Computed values

## AuHO [Aem2], biaxial ε∥ = -1.6%, (100) plane
PBE+D3(BJ) results
atomic volume: 12.4 Å^3/atom